First-principles data

* Co4P4Se3S (R3): DFT-HSE06 calculated energy gap 1.8 eV
* fcc Ag: DFT-r2SCAN electrical resistivity at 300 K 2 uOhm cm [measured: resistivity = 1.61 μΩ cm (bulk)]
* AuNi3Ca2 (R-3m): DFT-PBEsol average volume per atom 16 Å³/atom
* Mo3V (P4/mmm): DFT-PBEsol ρ0λ averaged over transport directions 7.579 10⁻¹⁶ Ω m², resistivity–mean free path product in the basal plane 7.524 10⁻¹⁶ Ω m², ρλ figure of merit for c-axis transport 7.689 10⁻¹⁶ Ω m², Poisson's ratio νH in the Hill approximation 0.311, speed of sound (longitudinal, polycrystalline) 6.585 km/s, vt (polycrystal) 3.451 km/s
* MoW3S7O (Pm): rVV10 formation energy -1.0 eV/atom
* InAl2P2As (Imm2): CAM-B3LYP calculated energy gap 4.7 eV
* Ga2LiRbS4 (I-4), +1% equibiaxial strain in (100): DD-RSH-CAM calculated direct gap Eg,dir 4.286 eV
* Mo2TaN3 (R32): DFT-PBEsol electronic DOS in a window of about ±0.4 eV centered on the Fermi energy 0.492 states/eV per atom, shear modulus (VRH average) 201.2 GPa, modulus of elasticity (Hill average) 511.1 GPa, max. Γ phonon freq. (computed cell) 560.7 cm^-1, mixing enthalpy with respect to P-6m2 MoN and P-6m2 TaN -1.540 meV atom⁻¹, Poisson's ratio νH in the Hill approximation 0.270
* RhIr3Ti4Sb4 (P-43m): DFT-PBEsol (remark: doubtful) static dielectric constant κ 26
* ZnBeSe2 (P3m1), [0001] axis strained by -4.5%, remaining dimensions unchanged: DFT-PBEsol strain energy 21.04 meV atom⁻¹, uniaxial tensile stress (negative in compression) -7.739 GPa
* Ni4Ti2ZrHfGe4 (Pm), shear strain of +1.12% between the [010] and [001] directions: DFT-HSE06 average nearest-neighbor distance 2.422 angstrom, shortest Zr–X distance (X in the first shell) 2.494 angstrom, longest Zr–neighbour distance in the first coordination sphere 2.534 angstrom
* Zr3GeO8 (I-42m): DFT-HSE06 calculated direct gap Eg,dir 5.925 eV
* Ni2HfSi2 (I4/mmm), uniaxially strained by +1% along [001]: MS-B86bl electronic DOS in a window of about ±0.2 eV centered on the Fermi energy 0.531 states/eV per atom, strain energy 0.683 meV atom⁻¹, uniaxial tensile stress (negative in compression) 1.464 GPa
* BiAuO2 (C2/m): DFT-PBEsol (remark: doubtful) direction-averaged hole mass mh (harmonic mean) 1.442 mₑ
* GaIn2Y6P3 (C2/m): DFT-HSE06 B0 65 GPa
* BiSc3SbTe (C2/c): BEEF-vdW electronic DOS in a window of about ±0.4 eV centered on the Fermi energy 0.531 states/eV per atom, mixing enthalpy with respect to Immm Sc3Sb2Te and Immm Sc3Bi2Te 0.306 meV atom⁻¹